{"compound": "(01-12)-oriented TaRe2C2 surface", "space_group": "No. 166", "method": "r2SCAN", "electron work function [eV]": 4.51}
{"compound": "(10-10)-oriented W4Tc surface", "space_group": "No. 166", "method": "r2SCAN", "electron work function [eV]": 4.33}
{"compound": "(10-1)-oriented Bi6RuO12 surface", "space_group": "No. 2", "method": "r2SCAN", "electron work function [eV]": 4.54}
{"compound": "(1-20)-oriented triclinic Mn4Al11 surface", "method": "r2SCAN", "electron work function [eV]": 4.22}
{"compound": "Mn5PdPt4", "space_group": "C2/m", "system": "(40-1) surface", "method": "r2SCAN", "electron work function [eV]": 4.34}
{"compound": "(1-10)-oriented Ni13Pt2 surface", "space_group": "No. 2", "method": "r2SCAN", "electron work function [eV]": 4.58}
{"compound": "FePd", "space_group": "P21/m", "system": "(11-2) surface", "method": "r2SCAN", "electron work function [eV]": 4.57}
{"compound": "(110)-oriented RuGe2 surface", "space_group": "No. 12", "method": "r2SCAN", "electron work function [eV]": 4.69}
{"compound": "Nb2W6Mn", "space_group": "P-3m1", "system": "(01-16) surface", "method": "r2SCAN", "electron work function [eV]": 4.11}
{"compound": "(112)-oriented ScHg2Sn surface", "space_group": "No. 139", "method": "r²SCAN+rVV10", "electron work function [eV]": 4.04}
{"compound": "(100)-oriented PbSn2 surface", "space_group": "No. 12", "method": "r2SCAN", "electron work function [eV]": 4.14}
{"compound": "(101)-oriented LaCr2Th2N6 surface", "space_group": "No. 139", "method": "PBEsol", "electron work function [eV]": 3.46}
{"compound": "(010)-oriented Hf2TiN surface", "space_group": "No. 71", "method": "r2SCAN", "electron work function [eV]": 3.41}
{"compound": "NaIn3", "space_group": "Pnma", "system": "(001) surface", "method": "r2SCAN", "electron work function [eV]": 3.45}
{"compound": "(301)-oriented YCo4Si2 surface", "space_group": "No. 136", "method": "r2SCAN", "electron work function [eV]": 3.92}
{"compound": "(211)-oriented SrPt3Se4 surface", "space_group": "No. 223", "method": "r²SCAN+rVV10", "electron work function [eV]": 4.84}